Calculated properties

| Formula | Symmetry | System | Functional | Remark | Result |
|---|---|---|---|---|---|
| Ga2S2Se | Cc | biaxial ε∥ = -3%, (001) plane | DFT-HSE06 | - | cell length a 11.11 Å; length of lattice vector b 6.483 Å; c 7.234 Å; density ρ 4.172 g/cm³; maximum distance from Ga to its first-shell neighbors 2.436 Å; strain perpendicular to the (001) plane 1.081 % |
| TaNbPd | P4/nmm | - | HSE12 | - | mean density of states in a window of roughly ±0.2 eV centred on EF 0.547 states/eV per atom |
| CuCd2InS4 | I-42m | - | DFT-HSE06 | - | calculated energy band gap 1.5 eV |
| SrPbSO6 | P312 | - | PET-MAD-S 1.6 (machine-learned potential) | without LO-TO splitting | highest-frequency Γ mode without LO–TO splitting 712 1/cm |
| Li3Al | Fm-3m | - | DFT-PBEsol | - | volume per atom 17 A^3/atom |
| Sn3VS7Te | P3m1 | on the lattice of Sn3ZrS7Te | rVV10 | - | softest optical mode frequency at q = 0 (negative if unstable) 16.58 1/cm |
| LaCdO2Br | I4mm | - | MACE-MPA-0 (machine-learned potential) | - | volume per atom 22 A^3/atom |
| ZrNiSi2 | P4/nmm | - | PET-OMat-S (machine-learned potential) | - | volume per atom 15 A^3/atom |
| Sr2ZrTiO6 | C2/m | - | DFT-r2SCAN | - | softest optical mode frequency at q = 0 (negative if unstable) 59.17 1/cm; average high-frequency dielectric constant 4.838; direction-averaged n(0) 2.200 |
| Sc2GeS | R-3m | - | PET-OMAD-S (machine-learned potential) | - | softest optical mode frequency at q = 0 (negative if unstable) 194.6 1/cm |
| CaPd2Zn2 | I4/mmm | - | DFT-PBEsol | - | mean density of states in a window of roughly ±0.2 eV centred on EF 0.353 states/eV per atom; Drude plasma energy ħω_p averaged over directions 5.386 eV; free-carrier plasma energy in the ab plane 5.751 eV; c-axis Drude plasma frequency 4.569 eV; product of resistivity and electron mean free path, averaged over directions 13.74 10⁻¹⁶ Ω m²; ρ0λ within the basal plane 12.43 10⁻¹⁶ Ω m² |
| Na2BeGeSe3S | P1 | biaxial ε∥ = -1.5%, (001) plane | PET-OMat-S (machine-learned potential) | - | total energy per atom referenced to zero strain 2.421 meV per atom; ⟨σ∥⟩ (tension positive) -1.060 GPa |
| Pb2TiSnO6 | P4mm | - | WC | - | me* 0.76 m₀ |
| CsBC | P-6m2 | - | PET-OMAD-S (machine-learned potential) | - | volume per atom 14 A^3/atom |
| In5P2Sb3 | I-4m2 | - | PET-MAD-S 1.6 (machine-learned potential) | without LO-TO splitting | highest-frequency Γ mode without LO–TO splitting 292 1/cm |
| In3NAs2 | P3m1 | - | WC | - | mean density of states in a window of roughly ±0.2 eV centred on EF 0.131 states/eV per atom |
| NbRh | P2/m | - | PET-OMat-S (machine-learned potential) | without LO-TO splitting | highest-frequency Γ mode without LO–TO splitting 203 1/cm |
| Ba2AuP | R-3m | - | QSGW | - | calculated energy band gap 1.6 eV |
| AgBa2ReO6 | Fm-3m | - | SCAN | - | volume per atom 15 A^3/atom |
| BaCdCu2O4 | Cmmm | - | r2SCAN+rVV10 | - | E_form -1.3 eV per atom |
| MgGa2Se4 | Fd-3m | - | r2SCAN0 | - | volume per atom 23 A^3/atom |
| W2SeSO8 | Cm | - | DFT-r2SCAN | - | max. Γ phonon freq. (computed cell) 1005 1/cm |
| WTi2Al | P4_2/mmc | using the WMo2Al cell parameters | DFT-PBEsol | - | calculated energy band gap 0.0 eV |
| Lu2Pt2Al | Immm | using the Lu2Ni2Al cell parameters | DFT-PBEsol | - | softest optical mode frequency at q = 0 (negative if unstable) 97.52 1/cm |